Q: What does DFT-PBEsol give for AgAl₆Co₂Cu in No. 156?
A: The N(E) within ~0.2 eV of E_F is 0.372 states/eV per atom.

Q: What does TM give for CrMn₃W₂ in No. 166?
A: The N(E) within ~0.2 eV of E_F is 1.191 states/eV per atom, the DOS spin polarization near E_F is -5.15 % and the highest spin magnetic moment among all atomic sites is 0.466 Bohr magnetons.

Q: What does vdW-DF3-opt2 give for SbTe in No. 225?
A: The N(E) within ~0.2 eV of E_F is 0.652 states/eV per atom and the ⟨v_F⟩ is 13.49 10⁵ m/s.

Task: estimate the DFT-PBEsol result for Co₂GeV in No. 225.
Answer: N(E) within ~0.2 eV of E_F 1.183 states/eV per atom, ⟨v_F⟩ 1.637 10⁵ m/s, DOS spin polarization near E_F 23.82 %, shear modulus (VRH average) 64.21 GPa, Young's modulus (Voigt–Reuss–Hill average) 175.8 GPa and second-order elastic constant C11 251.3 GPa